At the LAK on r2SCAN geometries level, an O atom (bonded to 2 In, 1 Ga and 1 Zn; 2.59 Å from the defect) at an O vacancy holding one H (charge +1; as H on metal; the missing O was bonded to 2 Ga and 1 Zn; nearest metals Zn at 2.0 Å, Ga at 2.5 Å, Ga at 3.3 Å, In at 3.6 Å and In at 3.7 Å) in underdense amorphous InGaZnO₄ of density 4.75 g/cm³ (remark: such values missed their lab check; a learned potential made the glass; includes a lasting rearrangement of the glass) shows a ¹⁷O quadrupole coupling constant (C_Q) of 3.97 MHz.